DFT results

With DFT (LDA), we obtain for Ta6NiPt in Pm-3 a mean density of states in a window of roughly ±0.2 eV centred on EF of 0.994 states/eV per atom.

With MACE-MPA-0 (machine-learned potential), we obtain for AgInSeTe in R3m, No. 160 (ε_biax = -1.2% in the (0001) plane) an E(ε) − E(0) of 1.876 meV atom⁻¹ and a mean biaxial stress (tension positive) of -0.767 GPa.

With DFT-HSE06, we obtain for MnIr2Ge in Fm-3m (remark: doubtful: it includes the strain energy of another functional's geometry) an E_form of -0.45 eV atom⁻¹.

Calculations on VSb3Se8 in R-3m, No. 166 with HSE06+D3(BJ) yield a calculated energy gap of 0.00 eV.

Calculations on InGaS3 in P63/mmc, No. 194 with MACE-MPA-0 (machine-learned potential) yield a bulk modulus K of 79 GPa.

Calculations on C2H5NO2 in P21, No. 4 (external pressure of 4 GPa) with mBEEF yield a calculated smallest direct gap of 5.738 eV.

Calculations on Cu2CdTiTe4 in I-42m, No. 121 with N12 yield an E_form of -0.23 eV atom⁻¹.

Calculations on WFe2Ni in P4/mmm, No. 123 (ε_biax = -0.8% in the (001) plane) with PBEsol+SOC yield a net magnetic moment μ of 0.42 μB per atom.

With DFT-PBEsol, we obtain for LaNi4Pb in Cmmm, No. 65 a calculated density of 10.04 g/cm3, a mean nearest-neighbour (NN) spacing of 2.541 angstrom, a cell parameter a of 5.126 angstrom, a b lattice parameter of 9.062 angstrom, a c lattice constant of 4.137 angstrom and an average Pb-site bond length (8 nearest neighbors) of 2.672 angstrom.

With N12, we obtain for Ta9Ir in C2/m, No. 12 (under uniaxial strain of +2% in the [010] direction) a mean density of states in a window of roughly ±0.2 eV centred on EF of 0.914 states/eV per atom.

With EAM (force field), we obtain for PtCu3Al6 in P3m1, No. 156 (ε_biax = +2.4% in the (0001) plane) an E(ε) − E(0) of 7.282 meV atom⁻¹ and a mean biaxial stress (tension positive) of 2.857 GPa.

With DFT-HSE06, we obtain for Pd3PtNi6 in Cm, No. 8 (Cm ordered phase, 36% dissimilar pairs) (remark: doubtful: it includes the strain energy of another functional's geometry) an E_form of -0.25 eV atom⁻¹.